In2GaAlO6 [P-6m2], (0001) biaxial strain, ε = +1% by MACE-MPA-0 (machine-learned potential) => lowest optical phonon at the zone centre (negative if imaginary) 86.81 cm⁻¹
TiTaRu2 [Fm-3m] by LDA => lowest optical phonon at the zone centre (negative if imaginary) 169.6 cm⁻¹
SnGe [Fmmm] by PET-OMAD-S (machine-learned potential) => lowest optical phonon at the zone centre (negative if imaginary) 43.02 cm⁻¹
Pb4Mg2Se4TeS [Amm2] by MACE-MPA-0 (machine-learned potential) => lowest optical phonon at the zone centre (negative if imaginary) -116.5 cm⁻¹
alpha-quartz SiO2, biaxially strained by +2% in the (0001) plane, cell otherwise fixed by PBEsol => lowest optical phonon at the zone centre (negative if imaginary) 106.5 cm⁻¹
TiSiO4 [Cmmm], (001) biaxial strain, ε = +1% by rigid-ion Morse (force field) => lowest optical phonon at the zone centre (negative if imaginary) 85.26 cm⁻¹
SbAlPAs [P3m1] by PBEsol => lowest optical phonon at the zone centre (negative if imaginary) 36.34 cm⁻¹
TaNbC2 [P4/mmm] by AM05 => lowest optical phonon at the zone centre (negative if imaginary) 183.2 cm⁻¹